Calculations on CCCHCHCC adsorbed on the Ir(100) surface with optB88-vdW//rev-vdW-DF2 (remark: the same calculation in rev-vdW-DF2 missed its lab check) yield a formation energy (against CH4(g) and H2(g)) of 6.08 eV.
With binary-encounter-Bethe (BEB) theory on G0W0 levels//ωB97X-D3(BJ), we obtain for gaseous SiF(NH2) (name: amidofluorosilicon) (remark: this method missed its lab check) a peak total electron-impact ionization cross section of 6.93 Å².
With r²SCAN+rVV10, we obtain for a surface Ge atom (bonded to H and 2 Ge, and to C of the adsorbate; 0.1 Å above the adsorbate-free surface's top heavy atom) beside reacted GaMe3 (split into C2H6Ga (on Ge) and CH3 (on Ge)) on H-terminated Ge(100)-(2×1) (one H per dimer atom) (coverage 0.78 per nm²) (remark: other products may be lower) a bond length Ge-H of 1.54 Å, a bond length Ge-Ge of 2.44 Å and a bond length Ge-C (to the adsorbate) of 1.98 Å.
With ωB97M-V//r²SCAN+rVV10, we obtain for the reaction Li* + F* + N2H4(g) → Li vacancy + LiF(N2H4)(g) at a top Li atom (originally bonded to 5 F) on LiF(100) (1.18 nm² cell) (remark: not checked against measurements) an overall reaction energy per atom removed of 3.06 eV.